Relaxed structures from a DFT study of interstitial H at the (-111) twin boundary in monoclinic HfO2

They can include metastable forms and reference structures, such as a clean host or a free molecule. Learned potentials proposed many of the starting structures, and made any amorphous part.

A periodic cell (HHf120O240, charge +1), relaxed in r2SCAN:
361
Lattice="10.2331 -6.5272 0 9.9524 6.5272 0 3.0351 1.2752 31.4417" pbc="T T T"
O 1.643 0.7 0.042
O 8.371 0.704 0.04
O 15.104 0.703 0.04
O 9.994 -2.746 0.274
O 6.499 3.784 0.272
O 13.223 3.785 0.275
Hf 9.942 -4.948 0.515
O 6.263 -0.579 0.471
O 12.997 -0.579 0.466
Hf 6.438 1.579 0.516
Hf 13.168 1.579 0.518
O 9.489 5.944 0.474
Hf 8.274 -1.389 0.725
Hf 15.004 -1.39 0.725
Hf 11.491 5.134 0.725
Hf 5.066 -2.088 1.105
Hf 11.793 -2.085 1.093
Hf 8.284 4.444 1.12
O 6.985 -2.949 1.24
O 13.716 -2.948 1.243
Hf 3.261 1.535 1.244
Hf 9.991 1.534 1.238
Hf 16.721 1.534 1.241
O 10.204 3.577 1.238
O 3.474 -0.624 1.583
O 10.204 -0.625 1.57
O 16.936 -0.626 1.581
O 11.514 -4.097 1.826
O 7.998 2.428 1.837
O 14.734 2.43 1.833
O 8.73 -4.916 2.148
O 5.219 1.611 2.155
O 11.953 1.614 2.15
O 8.003 -0.931 2.79
O 14.736 -0.931 2.788
O 11.229 5.574 2.802
O 5.221 -1.77 3.167
O 11.951 -1.763 3.154
O 8.446 4.753 3.174
O 9.754 1.323 3.42
O 16.488 1.324 3.423
O 3.019 1.325 3.452
Hf 3.213 -0.879 3.684
Hf 9.946 -0.856 3.692
Hf 16.674 -0.856 3.701
O 9.775 -2.895 3.816
O 6.274 3.631 3.839
O 13 3.628 3.842
Hf 11.72 -3.791 3.948
Hf 8.227 2.709 3.965
Hf 14.959 2.712 3.966
Hf 8.492 -4.461 4.138
Hf 4.993 2.073 4.134
Hf 11.709 2.063 4.142
O 10.438 -5.339 4.314
O 6.919 1.179 4.33
O 13.659 1.186 4.319
Hf 6.754 -0.859 4.382
Hf 13.478 -0.842 4.372
Hf 9.97 5.679 4.395
O 6.977 -3.043 4.711
O 13.709 -3.031 4.705
O 10.192 3.482 4.715
O 4.736 0.037 4.931
O 11.485 0.037 4.911
O 18.218 0.037 4.916
O 8.669 -0.761 5.295
O 15.392 -0.748 5.298
O 11.891 5.82 5.317
H 2.836 0.928 5.846
O 11.533 -3.344 5.954
O 8.007 3.136 5.969
O 14.753 3.162 5.965
O 8.728 -4.189 6.333
O 11.939 2.339 6.335
O 5.165 2.32 6.375
O 6.502 -1.092 6.553
O 13.227 -1.084 6.552
O 9.71 5.41 6.563
O 2.961 1.184 6.78
Hf 6.741 -3.278 6.856
Hf 13.474 -3.16 6.851
Hf 9.934 3.213 6.853
O 9.771 1.193 6.969
O 16.507 1.219 6.974
Hf 5.042 0.28 7.103
Hf 11.717 0.332 7.11
Hf 18.441 0.326 7.109
Hf 8.482 -0.355 7.302
Hf 15.212 -0.316 7.302
O 3.662 -1.218 7.433
O 10.439 -1.242 7.448
O 17.152 -1.231 7.429
Hf 11.593 6.076 7.367
Hf 10.238 -3.277 7.535
Hf 13.463 3.259 7.544
Hf 6.715 3.262 7.55
O 10.461 -5.48 7.843
O 6.965 1.056 7.846
O 13.691 1.074 7.845
O 8.25 -2.358 8.062
O 14.977 -2.324 8.068
O 11.444 4.132 8.084
O 12.204 -3.252 8.425
O 8.653 3.334 8.441
O 15.392 3.359 8.433
O 4.75 0.78 9.061
O 11.517 0.764 9.103
O 18.244 0.756 9.107
O 1.976 -0.054 9.469
O 8.705 -0.047 9.488
O 15.432 -0.037 9.493
O 10.003 -3.488 9.679
O 6.472 3.039 9.685
O 13.216 3.04 9.693
O 13.248 -1.19 10.049
Hf 6.709 0.855 10.002
Hf 13.439 0.851 10.011
Hf 20.157 0.851 10.018
O 6.519 -1.178 10.059
O 9.757 5.337 10.062
Hf 8.474 -2.07 10.257
Hf 15.199 -2.066 10.268
Hf 11.698 4.441 10.291
Hf 11.963 -2.717 10.432
Hf 8.45 3.815 10.434
Hf 15.182 3.817 10.435
O 13.912 -3.625 10.591
O 10.403 2.895 10.597
O 17.134 2.901 10.574
Hf 3.511 0.86 10.7
Hf 10.241 0.853 10.703
Hf 16.965 0.863 10.708
O 10.428 -1.331 10.977
O 17.156 -1.327 10.979
O 13.649 5.204 10.983
O 11.741 -4.768 11.226
O 8.225 1.769 11.222
O 14.962 1.773 11.233
O 5.444 0.933 11.588
O 12.183 0.924 11.608
O 18.909 0.933 11.61
O 8.227 -1.611 12.246
O 14.953 -1.596 12.249
O 11.45 4.923 12.258
O 12.177 -2.433 12.557
O 8.671 4.099 12.567
O 15.401 4.1 12.568
O 3.251 0.627 12.823
O 9.975 0.626 12.819
O 16.706 0.627 12.824
O 6.464 2.951 13.149
O 9.974 -3.58 13.158
Hf 10.189 -1.536 13.155
Hf 16.919 -1.532 13.16
O 13.193 2.952 13.154
Hf 13.418 4.996 13.166
Hf 11.896 -4.446 13.281
Hf 8.39 2.084 13.276
Hf 15.117 2.086 13.286
Hf 5.18 1.395 13.668
Hf 11.908 1.392 13.672
Hf 18.637 1.393 13.678
Hf 7.013 -1.577 13.881
Hf 13.74 -1.577 13.882
O 7.184 0.585 13.92
O 13.915 0.586 13.937
O 20.645 0.583 13.935
Hf 10.234 4.949 13.89
O 13.679 -3.78 14.127
O 10.174 2.743 14.128
O 16.905 2.745 14.129
O 5.08 -0.698 14.359
O 11.807 -0.704 14.355
O 18.536 -0.7 14.36
O 8.921 -1.324 14.715
O 15.65 -1.328 14.718
O 12.146 5.201 14.722
O 5.331 2.226 15.521
O 12.059 2.229 15.524
O 18.788 2.23 15.527
O 11.59 -3.306 15.731
O 8.084 3.222 15.729
O 14.812 3.221 15.726
O 6.958 -1.936 16.064
O 13.686 -1.936 16.065
O 10.18 4.591 16.067
O 3.534 0.36 16.197
O 10.262 0.359 16.195
O 16.99 0.36 16.195
Hf 13.618 -4.096 16.354
Hf 10.113 2.43 16.354
Hf 16.841 2.433 16.355
Hf 5.008 -1.128 16.522
Hf 11.736 -1.13 16.521
Hf 18.463 -1.128 16.524
Hf 8.433 -0.541 16.735
Hf 15.16 -0.54 16.735
Hf 11.657 5.987 16.737
O 6.443 0.322 16.923
O 13.17 0.322 16.925
O 19.899 0.322 16.926
Hf 10.157 -4.138 17.014
Hf 6.651 2.389 17.011
Hf 13.379 2.389 17.011
O 9.879 -1.956 17.308
O 16.606 -1.955 17.308
O 13.103 4.571 17.308
O 12.069 -5.026 17.553
O 8.563 1.501 17.552
O 15.291 1.502 17.552
O 4.615 2.531 17.945
O 11.343 2.531 17.946
O 18.072 2.532 17.948
O 12.078 -1.703 18.489
O 8.574 4.824 18.49
O 15.303 4.824 18.489
O 8.145 -0.849 18.867
O 14.873 -0.849 18.867
O 11.369 5.678 18.868
O 10.342 -3.933 19.172
O 6.837 2.594 19.17
O 13.565 2.595 19.171
Hf 10.119 -1.746 19.447
Hf 16.847 -1.747 19.447
Hf 13.343 4.78 19.447
O 3.595 0.302 19.503
O 10.323 0.303 19.502
O 17.052 0.303 19.502
Hf 11.86 -5.345 19.696
Hf 8.355 1.182 19.695
Hf 15.083 1.182 19.696
Hf 4.863 1.863 19.885
Hf 11.592 1.862 19.885
Hf 18.32 1.862 19.886
O 13.137 -3.798 20.087
Hf 6.624 -1.761 20.104
Hf 13.352 -1.761 20.104
O 9.632 2.729 20.087
O 16.361 2.729 20.088
Hf 9.847 4.766 20.104
O 6.385 0.423 20.421
O 13.114 0.423 20.421
O 19.842 0.423 20.421
O 8.603 -2.642 20.655
O 15.331 -2.642 20.655
O 11.827 3.885 20.655
O 11.413 -1.819 21.012
O 7.908 4.707 21.012
O 14.637 4.707 21.012
O 8.57 0.701 21.681
O 15.299 0.7 21.681
O 11.794 7.228 21.681
O 4.639 1.559 22.055
O 11.367 1.559 22.055
O 18.096 1.559 22.055
O 6.859 -1.545 22.267
O 13.587 -1.545 22.267
O 10.082 4.982 22.267
Hf 6.623 0.643 22.572
Hf 13.352 0.643 22.572
Hf 20.08 0.643 22.572
O 10.322 -3.842 22.657
O 6.817 2.686 22.657
O 13.546 2.685 22.657
Hf 8.368 -2.949 22.838
Hf 15.096 -2.949 22.838
Hf 11.592 3.578 22.838
Hf 11.619 -2.298 23.003
Hf 8.114 4.229 23.003
Hf 14.843 4.229 23.003
O 9.665 -1.405 23.186
O 16.393 -1.405 23.186
O 12.889 5.122 23.186
Hf 3.13 0.638 23.269
Hf 9.858 0.638 23.268
Hf 16.587 0.637 23.269
O 13.129 -3.701 23.575
O 9.624 2.826 23.575
O 16.353 2.826 23.575
O 5.115 -0.279 23.787
O 11.843 -0.279 23.787
O 18.572 -0.28 23.788
O 7.911 0.581 24.161
O 14.64 0.58 24.161
O 21.369 0.581 24.161
O 15.302 -3.427 24.831
O 11.797 3.099 24.83
O 18.526 3.099 24.831
O 11.384 -2.605 25.188
O 7.88 3.922 25.188
O 14.609 3.921 25.188
O 3.368 0.858 25.422
O 10.096 0.858 25.422
O 16.826 0.857 25.421
Hf 13.363 -3.486 25.738
Hf 9.858 3.041 25.738
Hf 16.588 3.041 25.738
O 6.85 -1.449 25.753
O 13.578 -1.449 25.754
O 10.074 5.079 25.754
Hf 11.618 -0.582 25.954
Hf 18.347 -0.582 25.955
Hf 14.843 5.945 25.954
Hf 8.126 0.098 26.145
Hf 14.856 0.097 26.145
Hf 11.351 6.625 26.145
O 6.158 0.978 26.342
O 12.887 0.977 26.341
O 19.616 0.978 26.342
Hf 9.867 -3.499 26.395
Hf 6.362 3.028 26.396
Hf 13.092 3.026 26.393
O 9.645 -1.314 26.67
O 16.374 -1.315 26.672
O 12.87 5.212 26.669
O 11.842 -4.397 26.976
O 8.336 2.13 26.977
O 15.067 2.128 26.975
O 14.636 -3.541 27.356
O 11.132 2.985 27.353
O 17.861 2.986 27.354
O 11.867 -1.253 27.894
O 18.597 -1.256 27.895
O 15.092 5.273 27.895
O 7.918 -0.223 28.289
O 14.648 -0.223 28.289
O 11.145 6.306 28.289
O 10.107 -3.291 28.537
O 6.6 3.236 28.54
O 13.334 3.234 28.533
Hf 9.83 -1.109 28.829
Hf 16.559 -1.11 28.832
Hf 13.055 5.415 28.827
O 3.314 0.956 28.916
O 10.04 0.958 28.915
O 16.772 0.956 28.914
Hf 8.05 1.819 29.104
Hf 14.78 1.819 29.104
Hf 21.508 1.819 29.104
Hf 4.746 2.403 29.321
Hf 11.476 2.408 29.319
Hf 18.205 2.405 29.32
Hf 13.096 -1.151 29.486
Hf 9.595 5.373 29.484
Hf 16.322 5.374 29.487
O 6.221 0.918 29.646
O 12.951 0.92 29.646
O 19.679 0.918 29.643
O 13.035 -3.311 29.776
O 9.524 3.212 29.781
O 16.259 3.215 29.777
O 8.399 -1.929 30.127
O 15.127 -1.921 30.136
O 11.622 4.581 30.109
O 17.884 -0.951 30.315
O 11.152 -0.947 30.314
O 14.376 5.576 30.316
O 7.559 2.604 31.128
O 14.294 2.604 31.122
O 21.022 2.601 31.121

A periodic cell (HHf120O240, charge +1), relaxed in r2SCAN:
361
Lattice="10.2331 -6.5272 0 9.9524 6.5272 0 3.0351 1.2752 31.4417" pbc="T T T"
O 1.644 0.7 0.04
O 8.373 0.704 0.045
O 15.1 0.698 0.041
O 10.006 -2.742 0.272
O 6.501 3.781 0.273
O 13.227 3.782 0.271
Hf 9.946 -4.948 0.51
O 6.265 -0.586 0.463
O 12.996 -0.585 0.48
Hf 6.44 1.577 0.518
Hf 13.166 1.577 0.52
O 9.487 5.944 0.465
Hf 8.272 -1.391 0.728
Hf 14.999 -1.395 0.732
Hf 11.495 5.135 0.722
Hf 5.063 -2.085 1.114
Hf 11.79 -2.083 1.124
Hf 8.284 4.446 1.119
O 6.987 -2.951 1.246
Hf 3.261 1.532 1.24
Hf 9.99 1.536 1.244
Hf 16.715 1.531 1.234
O 10.206 3.58 1.242
O 13.715 -2.951 1.251
O 3.473 -0.627 1.576
O 10.205 -0.625 1.581
O 16.928 -0.627 1.578
O 11.508 -4.099 1.833
O 8.003 2.433 1.843
O 14.731 2.427 1.832
O 8.73 -4.923 2.143
O 5.227 1.596 2.151
O 11.953 1.612 2.154
O 7.997 -0.924 2.792
O 14.736 -0.933 2.812
O 11.223 5.595 2.79
O 5.218 -1.773 3.167
O 11.955 -1.768 3.178
O 8.439 4.769 3.175
O 3.024 1.328 3.421
O 9.751 1.332 3.423
O 16.483 1.324 3.417
Hf 3.214 -0.862 3.692
Hf 9.939 -0.852 3.697
Hf 16.668 -0.86 3.7
O 9.776 -2.894 3.803
O 6.267 3.626 3.809
O 12.998 3.627 3.827
Hf 11.729 -3.815 3.966
Hf 8.217 2.717 3.968
Hf 14.95 2.711 3.965
Hf 8.482 -4.441 4.109
Hf 4.98 2.066 4.132
Hf 11.705 2.071 4.143
O 10.423 -5.337 4.338
O 13.66 1.179 4.341
Hf 6.741 -0.851 4.39
Hf 13.471 -0.854 4.399
O 6.931 1.191 4.351
Hf 9.975 5.676 4.383
O 6.964 -3.04 4.707
O 13.707 -3.039 4.716
O 10.177 3.488 4.722
O 4.748 0.037 4.907
O 11.475 0.048 4.912
O 18.203 0.054 4.931
O 8.663 -0.763 5.297
O 15.429 -0.779 5.339
O 11.889 5.771 5.293
O 11.527 -3.334 5.96
O 14.74 3.168 5.967
O 7.976 3.253 5.975
O 8.735 -4.132 6.316
O 5.203 2.324 6.332
O 11.929 2.358 6.338
O 6.488 -1.073 6.555
O 13.215 -1.056 6.555
O 9.719 5.481 6.557
Hf 13.464 -3.262 6.85
Hf 6.717 -3.259 6.856
Hf 9.942 3.278 6.865
Hf 18.539 0.451 7.033
O 3.028 1.231 6.972
O 9.741 1.242 6.953
O 16.518 1.218 6.968
Hf 4.968 0.317 7.098
Hf 11.698 0.356 7.098
Hf 1.739 -0.326 7.291
Hf 8.463 -0.332 7.29
Hf 15.138 -0.279 7.298
O 3.672 -1.219 7.426
O 10.409 -1.193 7.431
Hf 10.246 -3.213 7.547
Hf 6.706 3.161 7.549
Hf 13.439 3.279 7.544
O 17.218 -1.184 7.621
O 10.469 -5.41 7.837
O 6.953 1.084 7.848
O 13.678 1.093 7.848
O 15.015 -2.32 8.026
O 8.241 -2.338 8.065
O 11.452 4.189 8.068
O 12.173 -3.135 8.431
O 8.647 3.345 8.447
O 15.379 3.366 8.435
H 17.346 -0.926 8.554
O 4.788 0.748 9.102
O 18.241 0.707 9.083
O 11.51 0.761 9.105
O 1.962 -0.037 9.484
O 8.695 -0.037 9.489
O 15.443 -0.037 9.47
O 9.988 -3.482 9.685
O 6.471 3.031 9.696
O 13.203 3.043 9.689
Hf 6.702 0.842 10.028
Hf 20.163 0.848 10.005
Hf 13.426 0.859 10.018
O 6.521 -1.186 10.082
O 13.261 -1.179 10.071
O 9.742 5.34 10.087
Hf 8.47 -2.063 10.258
Hf 15.187 -2.073 10.266
Hf 11.688 4.461 10.263
Hf 11.953 -2.709 10.436
Hf 15.173 3.816 10.434
Hf 8.46 3.791 10.453
O 13.905 -3.63 10.562
O 10.405 2.895 10.585
O 17.132 2.899 10.559
Hf 3.506 0.856 10.7
Hf 10.233 0.856 10.709
Hf 16.967 0.879 10.717
O 17.16 -1.325 10.949
O 10.426 -1.323 10.98
O 13.644 5.203 10.977
O 11.734 -4.753 11.226
O 8.228 1.764 11.246
O 14.959 1.771 11.233
O 5.444 0.931 11.612
O 12.177 0.931 11.61
O 18.903 0.953 11.598
O 14.961 -1.611 12.246
O 8.227 -1.614 12.25
O 11.45 4.916 12.253
O 12.181 -2.427 12.564
O 8.666 4.097 12.575
O 15.398 4.098 12.567
O 3.244 0.626 12.82
O 9.975 0.625 12.83
O 16.706 0.624 12.818
O 9.976 -3.577 13.162
Hf 10.189 -1.533 13.162
Hf 16.919 -1.535 13.157
O 6.463 2.948 13.157
O 13.194 2.949 13.16
Hf 13.411 4.993 13.16
Hf 11.896 -4.443 13.281
Hf 8.387 2.086 13.308
Hf 15.114 2.089 13.295
Hf 5.176 1.39 13.676
Hf 11.906 1.39 13.675
Hf 18.641 1.393 13.675
Hf 7.012 -1.579 13.882
Hf 13.742 -1.578 13.884
O 7.183 0.579 13.935
O 13.916 0.579 13.929
O 20.644 0.583 13.927
Hf 10.238 4.949 13.885
O 13.68 -3.784 14.129
O 10.186 2.746 14.126
O 16.91 2.742 14.125
O 5.076 -0.703 14.36
O 11.809 -0.704 14.36
O 18.537 -0.7 14.359
O 8.921 -1.329 14.72
O 15.656 -1.328 14.714
O 12.146 5.202 14.721
O 5.331 2.226 15.527
O 12.063 2.222 15.528
O 18.792 2.226 15.527
O 11.593 -3.306 15.734
O 8.088 3.195 15.704
O 14.816 3.204 15.714
O 6.956 -1.939 16.065
O 13.691 -1.937 16.061
O 10.18 4.587 16.066
O 3.536 0.358 16.199
O 10.264 0.356 16.196
O 16.994 0.357 16.196
Hf 13.62 -4.097 16.358
Hf 10.119 2.427 16.356
Hf 16.846 2.429 16.355
Hf 5.01 -1.129 16.522
Hf 11.739 -1.133 16.523
Hf 18.469 -1.127 16.521
Hf 8.435 -0.544 16.738
Hf 15.165 -0.544 16.738
Hf 11.66 5.983 16.738
O 6.443 0.319 16.928
O 13.175 0.318 16.927
O 19.901 0.32 16.926
Hf 10.16 -4.139 17.015
Hf 6.656 2.385 17.01
Hf 13.385 2.384 17.013
O 9.881 -1.958 17.309
O 16.616 -1.961 17.302
O 13.108 4.566 17.305
O 12.07 -5.03 17.552
O 8.567 1.499 17.552
O 15.297 1.499 17.553
O 4.618 2.532 17.947
O 11.348 2.529 17.948
O 18.075 2.53 17.948
O 12.083 -1.709 18.489
O 8.579 4.816 18.486
O 15.307 4.816 18.488
O 8.148 -0.853 18.867
O 14.879 -0.855 18.865
O 11.373 5.672 18.866
O 10.345 -3.937 19.172
O 6.84 2.59 19.17
O 13.57 2.59 19.172
Hf 10.123 -1.75 19.449
Hf 16.853 -1.753 19.446
Hf 13.348 4.775 19.447
O 3.599 0.298 19.5
O 10.328 0.298 19.501
O 17.057 0.297 19.5
Hf 11.864 -5.35 19.697
Hf 8.359 1.178 19.697
Hf 15.089 1.177 19.697
Hf 4.867 1.858 19.887
Hf 11.597 1.857 19.887
Hf 18.324 1.858 19.887
O 13.141 -3.803 20.088
Hf 6.627 -1.766 20.104
Hf 13.357 -1.766 20.104
O 9.637 2.724 20.088
O 16.365 2.724 20.089
Hf 9.852 4.761 20.104
O 6.389 0.418 20.42
O 13.119 0.417 20.42
O 19.847 0.417 20.42
O 8.606 -2.646 20.654
O 15.335 -2.646 20.653
O 11.831 3.881 20.654
O 11.418 -1.824 21.012
O 7.913 4.703 21.01
O 14.641 4.703 21.011
O 8.575 0.695 21.68
O 15.304 0.694 21.681
O 11.799 7.222 21.68
O 4.643 1.555 22.054
O 11.372 1.554 22.054
O 18.1 1.555 22.054
O 6.862 -1.55 22.267
O 13.591 -1.55 22.267
O 10.086 4.977 22.266
Hf 6.628 0.638 22.573
Hf 13.357 0.638 22.573
Hf 20.085 0.638 22.573
O 10.326 -3.847 22.655
O 6.822 2.68 22.655
O 13.55 2.68 22.655
Hf 8.372 -2.954 22.839
Hf 15.101 -2.954 22.839
Hf 11.596 3.573 22.839
Hf 11.623 -2.303 23.004
Hf 8.119 4.224 23.003
Hf 14.847 4.224 23.003
O 9.669 -1.41 23.185
O 16.398 -1.41 23.185
O 12.893 5.117 23.185
Hf 3.135 0.632 23.269
Hf 9.863 0.632 23.269
Hf 16.592 0.632 23.27
O 13.133 -3.707 23.574
O 9.628 2.821 23.574
O 16.356 2.82 23.574
O 5.119 -0.284 23.786
O 11.848 -0.284 23.786
O 18.576 -0.284 23.787
O 7.916 0.575 24.161
O 14.645 0.575 24.161
O 21.373 0.575 24.16
O 15.307 -3.432 24.829
O 11.802 3.095 24.829
O 18.53 3.095 24.829
O 11.388 -2.61 25.187
O 7.884 3.917 25.187
O 14.612 3.917 25.187
O 3.373 0.853 25.42
O 10.101 0.853 25.421
O 16.829 0.853 25.421
Hf 13.368 -3.491 25.737
Hf 9.863 3.036 25.738
Hf 16.591 3.036 25.738
O 6.854 -1.454 25.754
O 13.583 -1.454 25.754
O 10.078 5.073 25.755
Hf 11.623 -0.587 25.956
Hf 18.352 -0.587 25.956
Hf 14.847 5.94 25.955
Hf 8.132 0.093 26.146
Hf 14.86 0.093 26.146
Hf 11.355 6.621 26.145
O 6.163 0.973 26.339
O 12.892 0.973 26.339
O 19.62 0.973 26.339
Hf 9.872 -3.505 26.395
Hf 6.368 3.022 26.395
Hf 13.096 3.022 26.395
O 9.65 -1.319 26.67
O 16.378 -1.319 26.671
O 12.873 5.208 26.669
O 11.846 -4.402 26.973
O 8.342 2.124 26.974
O 15.07 2.125 26.974
O 14.641 -3.549 27.351
O 11.137 2.979 27.352
O 17.864 2.978 27.353
O 11.872 -1.256 27.896
O 18.6 -1.256 27.897
O 15.096 5.271 27.894
O 7.923 -0.227 28.29
O 14.652 -0.225 28.29
O 11.146 6.302 28.288
O 10.112 -3.296 28.533
O 6.609 3.231 28.534
O 13.336 3.231 28.534
Hf 9.836 -1.114 28.83
Hf 16.564 -1.114 28.831
Hf 13.058 5.414 28.828
O 3.316 0.953 28.916
O 10.045 0.954 28.916
O 16.771 0.953 28.919
Hf 8.055 1.815 29.106
Hf 14.782 1.817 29.106
Hf 21.51 1.816 29.104
Hf 4.752 2.404 29.318
Hf 11.479 2.405 29.32
Hf 18.207 2.404 29.32
Hf 13.102 -1.155 29.487
Hf 9.597 5.371 29.488
Hf 16.326 5.37 29.486
O 6.225 0.915 29.647
O 12.953 0.917 29.647
O 19.681 0.916 29.644
O 13.034 -3.315 29.775
O 9.529 3.211 29.777
O 16.257 3.211 29.777
O 8.403 -1.946 30.115
O 15.131 -1.947 30.113
O 11.625 4.582 30.111
O 11.156 -0.953 30.317
O 17.884 -0.951 30.32
O 14.379 5.572 30.315
O 7.565 2.603 31.124
O 14.293 2.6 31.126
O 21.021 2.602 31.12
